With LDA, we obtain for SnAlAg2 (No. 123) a formation energy of 0.05 eV per atom.
Calculations on Y2La2Ge2O (No. 139) with LAK (remark: doubtful: it includes the strain energy of another functional's geometry) yield a formation energy of -1.53 eV per atom.
With PBEsol, we obtain for Bi2Sr4O (No. 139) a formation energy of -1.53 eV per atom.
With r2SCAN, we obtain for ZrLaSi (No. 129) a formation energy of -0.64 eV per atom.
Calculations on Nb6CN5 (No. 164) with r2SCAN+SOC yield a formation energy of -1.05 eV per atom.
With PET-OMat-S (machine-learned potential), we obtain for Zn3PdRh2 (No. 123) a formation energy of -0.46 eV per atom.
Calculations on SrPtCuZn (R3m) with SG4 yield a formation energy of -0.40 eV per atom.
Calculations on NiV3Ta2 (No. 166) with MACE-MPA-0 (machine-learned potential) yield a formation energy of -0.15 eV per atom.